α-Al2O3 in R-3c, interstitial Ru, charge +1, spin 1/2, about Ci symmetry, nucleus: Ru with 6 O at 2.08 to 2.23 Å and 2 Al at 2.23 to 2.24 Å, part of the defect and with the most spin by HSE06 hybrid DFT (remark: not checked against measurements; the sign means little, as η is near 1) => e²Qq/h for ¹⁰¹Ru -121 MHz, asymmetry of the EFG tensor 1